Ba3Pd7In2 in C2/m / PET-MAD-S 1.6 (machine-learned potential) / average volume per atom 22 Å3/atom
Ti4GaSn in No. 187, (11-20) facet, 9.2 Å slab / rev-vdW-DF2 / work function Φ 4.5 eV
HfTi2Bi in P21/m / r2SCAN / lattice constant a 3.965 angstrom / b 3.964 angstrom / lattice parameter c 10.58 angstrom / crystallographic density D_x 9.827 g cm⁻³ / average nearest-neighbor distance 2.882 angstrom / average distance between Bi and its 9 nearest neighbours 2.963 angstrom
Cs2Li3I5 in C2/m, Te substituting for I (3-fold site), 20% Te / vdW-DF-cx / total spin magnetic moment of the cell 1 μB / largest atomic spin magnetic moment 0.765 μB